Simulation summary

PET-MAD-S 1.6 (machine-learned potential) gives NNaSn (space group P6_3mc) a polycrystalline shear modulus in the Voigt-Reuss-Hill approximation of 46.55 GPa, an E_VRH of 108.0 GPa, a C11 of 161.0 GPa, a C12 of 46.99 GPa, a C13 of 18.29 GPa and a C33 of 57.20 GPa.

MACE-MPA-0 (machine-learned potential) gives AgBi2 (space group P2_1/m) a polycrystalline shear modulus in the Voigt-Reuss-Hill approximation of 9.38 GPa, an E_VRH of 26.34 GPa, a highest Γ-point phonon frequency of the simulation cell of 101.0 cm⁻¹, a Poisson's ratio (Hill) of 0.404, a v_L (polycrystal) of 2.426 km s⁻¹ and a polycrystalline shear wave velocity of 0.975 km s⁻¹.

MACE-MPA-0 (machine-learned potential) gives MnFeCo2Ni4 (space group Pmm2) a polycrystalline shear modulus in the Voigt-Reuss-Hill approximation of 93.59 GPa and an E_VRH of 239.7 GPa.

MACE-MPA-0 (machine-learned potential) predicts that Nb6SnZn (space group Pm-3) has a polycrystalline shear modulus in the Voigt-Reuss-Hill approximation of 55.51 GPa, an E_VRH of 143.2 GPa, a C11 of 194.6 GPa, a C12 of 73.02 GPa, a C44 of 52.24 GPa and a Poisson's ratio (Hill) of 0.290.

Measurements on AsIn (F-43m) find a Young's modulus of 74 GPa. Measurements on AsIn (zincblende, F-43m) find a shear modulus of 31.4 GPa (isotropic polycrystal average). DFT (PBE) gives wurtzite AsIn (remark: doubtful) a polycrystalline shear modulus in the Voigt-Reuss-Hill approximation of 23.00 GPa, an E_VRH of 59.76 GPa, a C11 of 81.70 GPa, a C12 of 40.04 GPa, a C13 of 25.61 GPa and a C33 of 99.76 GPa.

GFN1-xTB (tight binding) predicts that CdAg6Cl8 (space group Fm-3m) has a polycrystalline shear modulus in the Voigt-Reuss-Hill approximation of 11.82 GPa, an E_VRH of 33.11 GPa, a C11 of 91.43 GPa, a C12 of 37.47 GPa and a C44 of 6.29 GPa.

PET-OMAD-S (machine-learned potential) predicts that Cl3HgNa2 (space group P-3m1) has a polycrystalline shear modulus in the Voigt-Reuss-Hill approximation of 9.71 GPa, an E_VRH of 26.21 GPa, a C11 of 42.67 GPa, a C12 of 18.78 GPa, a C13 of 24.68 GPa and a C33 of 40.36 GPa.

PW91 predicts that CaI3K (space group P4/mbm) has a polycrystalline shear modulus in the Voigt-Reuss-Hill approximation of 7.61 GPa, an E_VRH of 19.77 GPa, a C11 of 22.79 GPa, a C12 of 14.73 GPa and a C13 of 8.92 GPa.

r2SCAN meta-GGA gives InN2Sc (space group P4/mmm) a polycrystalline shear modulus in the Voigt-Reuss-Hill approximation of 126.5 GPa, an E_VRH of 312.8 GPa, a C11 of 395.7 GPa, a C12 of 75.66 GPa and a C13 of 130.9 GPa.

PET-MAD-S 1.6 (machine-learned potential) predicts that HfZr2TiSi8 (space group Cm) has a polycrystalline shear modulus in the Voigt-Reuss-Hill approximation of 92.69 GPa and an E_VRH of 223.3 GPa.

PBE+D3 predicts that GaBi (space group F-43m) (on the lattice of GaSb) has a polycrystalline shear modulus in the Voigt-Reuss-Hill approximation of 22.04 GPa, an E_VRH of 59.24 GPa, a C11 of 81.39 GPa, a C12 of 54.14 GPa, a C44 of 30.43 GPa and a Poisson's ratio (Hill) of 0.344.

DFT-LDA predicts that antifluorite Na2O has a polycrystalline shear modulus in the Voigt-Reuss-Hill approximation of 36.23 GPa, an E_VRH of 89.85 GPa, a C11 of 120.5 GPa, a C12 of 26.14 GPa and a C44 of 30.34 GPa.

Experimentally, OZn (P63mc) has a shear modulus of 45.6 GPa (ceramic, pore-free), a Young's modulus of 124 GPa (298 K), a C11 of 207 GPa (wurtzite, 298 K), a C12 of 121.1 GPa (single crystal) and a C13 of 106.1 GPa (hexagonal). DFT-LDA predicts that wurtzite OZn has a polycrystalline shear modulus in the Voigt-Reuss-Hill approximation of 40.30 GPa, an E_VRH of 111.4 GPa, a C11 of 214.3 GPa, a C12 of 135.9 GPa and a C13 of 122.3 GPa.

rigid-ion Morse (force field) predicts that BaCaO6Ti2 (space group R3m) (remark: doubtful) has a polycrystalline shear modulus in the Voigt-Reuss-Hill approximation of 95.53 GPa, an E_VRH of 241.0 GPa, a C11 of 251.4 GPa, a C12 of 126.8 GPa, a C44 of 127.2 GPa and a Poisson's ratio (Hill) of 0.261.

PBE+D3(BJ) predicts that InTe (space group P6_3/mmc) has a polycrystalline shear modulus in the Voigt-Reuss-Hill approximation of 12.79 GPa, an E_VRH of 32.35 GPa, a C11 of 50.01 GPa, a C12 of 16.33 GPa and a C13 of 10.68 GPa.

PET-MAD-S 1.6 (machine-learned potential) predicts that Hg2Mg2Se3Te (space group Cm) has a polycrystalline shear modulus in the Voigt-Reuss-Hill approximation of 14.80 GPa, an E_VRH of 39.86 GPa, a Poisson's ratio (Hill) of 0.347, a v_L (polycrystal) of 3.320 km s⁻¹, a polycrystalline shear wave velocity of 1.609 km s⁻¹ and a Debye characteristic temperature from elastic data of 174.1 K.